Simulation summary

Q: What does HSEsol give for BaMg2Sb2 (space group I4/mmm)?
A: The calculated band gap is 0.78 eV.

Q: What does DD-r²SCANH give for GaB4P4Sb (space group I-4)?
A: The calculated band gap is 1.66 eV.

Q: What does LC-ωPBE give for AgP2 (space group P21/c)?
A: The calculated band gap is 5.67 eV.

Q: What does r²SCAN+rVV10 give for Sr2AlO3H (space group I4mm) (P = 12 GPa)?
A: The calculated band gap is 4.34 eV.

Task: estimate the HSE06 result for Li2SnGeSeS3 (space group Cm).
Answer: calculated band gap 2.44 eV

Q: What does HSE12 give for V2CrS6 (space group P-31m)?
A: The calculated band gap is 0.00 eV.

Q: What does r²SCAN+SOC give for Au3Zn (space group P4/mmm)?
A: The calculated band gap is 0.00 eV.

Task: estimate the optB88-vdW result for Y2CoCuC (space group P4/mmm).
Answer: calculated band gap 0.00 eV